When monoclinic Ca2MnSnSe4 (space group P2/m, No. 10) is calculated with DFT (LDA), the calculated widest DOS gap near the Fermi level EF is 0.431 eV and the calculated highest occupied to lowest unoccupied eigenvalue gap is 0.431 eV. When a neutral S vacancy (site 1 of 4) in Cd3Hg3S4Se2 (space group P3m1) (36-atom cell) is calculated with r²SCANh (remark: doubtful), the calculated widest DOS gap near the Fermi level EF is 1.024 eV. We ran DFT (r2SCAN) on S substituting for O (site 1 of 2) in RbCO2 (space group Pbam) (1 in 16) and found that its calculated widest DOS gap near the Fermi level EF is 2.672 eV and its calculated highest occupied to lowest unoccupied eigenvalue gap is 2.672 eV. When the neutral point defect V_As in monoclinic Ba2GeNAs (space group P21/m, No. 11) (40-atom cell) is calculated with hybrid DFT (HSE06), the calculated widest DOS gap near the Fermi level EF is 0.395 eV and the calculated highest occupied to lowest unoccupied eigenvalue gap is 0.000 eV. We ran hybrid DFT (HSE06) on rhombohedral La2PbSnO6 (space group R3, No. 146) and found that its calculated widest DOS gap near the Fermi level EF is 3.804 eV and its calculated highest occupied to lowest unoccupied eigenvalue gap is 3.804 eV. When trigonal ZnTiF6 (space group P-31c, No. 163) is calculated with GW (G₀W₀@HSE06), the calculated widest DOS gap near the Fermi level EF is 9.270 eV and the calculated highest occupied to lowest unoccupied eigenvalue gap is 9.270 eV. We ran hybrid DFT (HSE06) on Hg substituting for Ag in AgMnBr3 (space group C2/m) (16.7% Hg) and found that its calculated widest DOS gap near the Fermi level EF is 1.207 eV, its calculated highest occupied to lowest unoccupied eigenvalue gap is 0.866 eV, its cell spin magnetic moment is 29 μ_B and its maximum local spin moment is 4.548 μ_B. When Al substituting for Zn in CdZnGeSe4 (space group I-4) (1 in 5) is calculated with hybrid DFT (HSE06), the calculated widest DOS gap near the Fermi level EF is 1.634 eV and the calculated highest occupied to lowest unoccupied eigenvalue gap is 0.000 eV. We ran hybrid DFT (HSE06) on CsGeBrI2 (space group P1) and found that its calculated widest DOS gap near the Fermi level EF is 1.464 eV and its calculated highest occupied to lowest unoccupied eigenvalue gap is 1.464 eV. We ran hybrid DFT (HSE06) on the point defect Cr_Cu in stannite Cu2ZnSnS4 (1 in 8) and found that its calculated widest DOS gap near the Fermi level EF is 0.329 eV, its calculated highest occupied to lowest unoccupied eigenvalue gap is 0.329 eV, its cell spin magnetic moment is 5 μ_B and its maximum local spin moment is 3.899 μ_B. When trigonal InB3N4 (space group P3m1, No. 156) is calculated with r²SCAN+D4, the calculated widest DOS gap near the Fermi level EF is 0.272 eV and the calculated highest occupied to lowest unoccupied eigenvalue gap is 0.134 eV. We ran rVV10 on the point defect P_S (site 1 of 4) in monoclinic ordered GaTe0.125Se0.375S0.5 (space group Pm, No. 6) (1 in 8) and found that its calculated widest DOS gap near the Fermi level EF is 0.342 eV and its calculated highest occupied to lowest unoccupied eigenvalue gap is 0.000 eV. We ran HSE12s on c-BAs and found that its calculated widest DOS gap near the Fermi level EF is 1.784 eV and its calculated highest occupied to lowest unoccupied eigenvalue gap is 1.784 eV. When BAs (F-43m) is measured, the band gap is 1.82 eV (zincblende). We ran hybrid DFT (HSE06) on the neutral point defect Br_S in tetragonal Cs2NbSBr5 (space group I4mm, No. 107) (36-atom cell) (remark: doubtful) and found that its calculated widest DOS gap near the Fermi level EF is 1.377 eV. When the neutral point defect Sn_Si (site 4 of 4) in triclinic ordered Sn0.25Si0.25Ge0.5 (space group P1, No. 1) (32-atom cell) is calculated with HSE03, the calculated widest DOS gap near the Fermi level EF is 0.500 eV and the calculated highest occupied to lowest unoccupied eigenvalue gap is 0.500 eV. We ran DD-PBE0 on monoclinic Ag2In2SiSe6 (space group Cc, No. 9) and found that its calculated widest DOS gap near the Fermi level EF is 1.412 eV and its calculated highest occupied to lowest unoccupied eigenvalue gap is 1.412 eV. In the lab, it shows an optical gap of 1.72 eV (single crystal, 200 K).